Computed values

Q: What does r2SCAN+rVV10 give for Tl<sub>2</sub>PtBr<sub>4</sub>Cl<sub>2</sub> (C2/m)?
A: The effective mass of electrons is 0.54 m₀.

Q: What does DFT (r2SCAN) give for RbBiHgF<sub>6</sub> (P312)?
A: The effective mass of electrons is 8.00 m₀.

Task: estimate the r2SCAN+rVV10 result for BaLaAsO (Pmc21).
Answer: effective mass of electrons 0.39 m₀

Task: estimate the DFT (r2SCAN) result for CsBe<sub>2</sub>H<sub>5</sub> (P4<sub>1</sub>32).
Answer: effective mass of electrons 1.60 m₀

Q: What does DFT (r2SCAN) give for Na<sub>3</sub>BiSc<sub>2</sub>Se<sub>6</sub> (C2/m)?
A: The effective mass of electrons is 1.50 m₀.

Q: What does DFT (r2SCAN) give for Cu<sub>2</sub>In<sub>2</sub>Se<sub>3</sub>S (C2)?
A: The effective mass of electrons is 0.06 m₀.

Task: estimate the r2SCAN+rVV10 result for FrCu<sub>2</sub>Cl<sub>6</sub> (C2/m).
Answer: effective mass of electrons 1.70 m₀

Q: What does DFT (r2SCAN) give for KS<sub>2</sub>AtO<sub>8</sub> (C2/m)?
A: The effective mass of electrons is 2.90 m₀.

Q: What does r2SCAN+rVV10 give for aurous chloride (I4<sub>1</sub>/amd)?
A: The effective mass of electrons is 0.20 m₀.

Q: What does DFT (r2SCAN) give for BaMgO2 (P3121)?
A: The effective mass of electrons is 0.47 m₀.

Task: estimate the DFT (r2SCAN) result for Na<sub>3</sub>CuF<sub>7</sub> (Cm).
Answer: effective mass of electrons 13.00 m₀

Q: What does DFT (r2SCAN) give for LiAgIrF<sub>6</sub> (C2/c)?
A: The effective mass of electrons is 7.20 m₀.

Q: What does r2SCAN+rVV10 give for CdAl<sub>2</sub>Te<sub>2</sub>Se<sub>2</sub> (P1)?
A: The effective mass of electrons is 0.22 m₀.

Task: estimate the DFT (r2SCAN) result for Fr2LiRh3F12 (R-3m).
Answer: effective mass of electrons 6.10 m₀

Task: estimate the r2SCAN+rVV10 result for KNa<sub>2</sub>SbBr<sub>6</sub> (R3).
Answer: effective mass of electrons 5.10 m₀

Task: estimate the DFT (r2SCAN) result for Cs<sub>2</sub>NaTlF<sub>6</sub> (Fm-3m).
Answer: effective mass of electrons 0.83 m₀

Q: What does r2SCAN+rVV10 give for C<sub>6</sub>H<sub>4</sub>MoN<sub>6</sub>O<sub>8</sub>Zn<sub>2</sub> (I-42m)?
A: The effective mass of electrons is 22.00 m₀.

Q: What does DFT (r2SCAN) give for CmHO (F-43m)?
A: The effective mass of electrons is 1.20 m₀.

Q: What does r2SCAN+rVV10 give for C<sub>22</sub>H<sub>18</sub>N<sub>4</sub>O<sub>6</sub> (P-1)?
A: The effective mass of electrons is 2.80 m₀.

Q: What does r2SCAN+rVV10 give for CdIn<sub>2</sub>Se<sub>3</sub>S (P1)?
A: The effective mass of electrons is 0.17 m₀.

Task: estimate the r2SCAN+rVV10 result for BaAg<sub>2</sub>SiTeS<sub>3</sub> (Cm).
Answer: effective mass of electrons 0.24 m₀

Task: estimate the r2SCAN+U result for AlVF<sub>5</sub> (Immm).
Answer: effective mass of electrons 8.20 m₀

Q: What does DFT (r2SCAN) give for LiBa2TcN4 (P21/m)?
A: The effective mass of electrons is 0.78 m₀.

Task: estimate the r2SCAN+rVV10 result for KBeScTe<sub>3</sub> (Cmcm).
Answer: effective mass of electrons 0.63 m₀